| compound | space group | method | remark | result |
|---|---|---|---|---|
| Ta2Mo2S7Se | P3m1 | PBE+D3(BJ) | - | density of states within about 0.4 eV of the Fermi energy 0.325 states/eV per atom |
| fluorite-type lanthanum dihydride | - | AM05 | without LO-TO splitting | highest-frequency Γ mode without LO–TO splitting 953 cm-1 |